Within DFT-PBEsol, monoclinic Mg₄CdSnS₆ (space group P2/m, #10) (same cell size and shape as Mg₄CdZnS₆) is found to have a harmonic mean of the directional hole effective masses of 0.484 m_e.
Within r²SCAN+rVV10, tetragonal Sc₃Al₂N₅ (space group I-4m2, #119) is found to have a harmonic mean of the directional hole effective masses of 1.838 m_e.